formula; space group; theory; calculated E_gap [eV]
AgAu3Sn; C2/c; HSE06 hybrid DFT; 0.00